Simulation summary

Calculations on a lithium vacancy in wurtz-stannite Li2CdSnS4 with r2SCAN with HSE06 band edges (remark: further charges may be stable) yield a number of unpaired spins in charge state +3 of 0.00, a number of unpaired spins in charge state 0 of 1 and a number of unpaired spins in charge state -1 of 0.00.
Calculations on cobalt substituting for cadmium in Ag4CdSi2S7 [No. 9] with r2SCAN with HSE06 band edges (remark: further charges may be stable) yield a number of unpaired spins in charge state 0 of 3 and a number of unpaired spins in charge state -1 of 2.